We ran r2SCAN on a Be2Si2As3P(11-1) slab (C2) (top layer BeAs, then SiAs, from the bulk band edges) and found that its electron affinity is 4.16 eV. When a HfCu2Te3(40-1) slab (C2/m) (top layer Te, then Cu, from the bulk band edges) is calculated with HSE06, the electron affinity is 4.29 eV. We ran HSE06 on a Sc4O4S3(100) slab (Amm2) (top layer a half layer of ScOS, then ScO, from the bulk band edges) and found that its electron affinity is 2.98 eV. We ran r2SCAN on the (010) surface of BaBi2B4O10 (P21/c) (ending in half a plane of O over O, BaBO2, B, BO, Bi, O, Bi, BO, 2 O, 2 O, BO, Bi, O, Bi, BO, B, BaBO2, O and 4 O, from the bulk band edges) and found that its electron affinity is 2.56 eV. We ran HSE06 on the (001) surface of BaPdF4 (I4/mcm) (ending in half a plane of Pd over 2 F, from the bulk band edges) and found that its electron affinity is 4.55 eV. When the (100) surface of NdTiO3 (Pnma) (ending in 2 O over Nd, from the bulk band edges) is calculated with HSE06 (remark: 4f levels left out), the electron affinity is 1.77 eV. When a CrMgF6(01-12) slab (R-3) (top layer F, then 2 F, from the bulk band edges) is calculated with HSE06, the electron affinity is 7.46 eV. We ran HSE06 on a Cu3CaO4(110) slab (Pm-3n) (top layer a half layer of CuO2, then Cu, from the bulk band edges) and found that its electron affinity is 4.10 eV. When the (11-20) surface of Ba3SrIrO6 (R-3c) (ending in 2 Ba over 2 O, from the bulk band edges) is calculated with r2SCAN, the electron affinity is 1.87 eV. When a MoCaSr2O6(100) slab (Pmmn) (top layer O, then O, from the bulk band edges) is calculated with r2SCAN, the electron affinity is 3.69 eV. When a FeBaN2(110) slab (Cmce) (top layer BaN, then N, from the bulk band edges) is calculated with r2SCAN, the electron affinity is 2.63 eV. We ran HSE06 on a Ni4Ti2HfSb4(001) slab (I-42m) (top layer a half layer of Ni, then Sb, from the bulk band edges) and found that its electron affinity is 3.64 eV.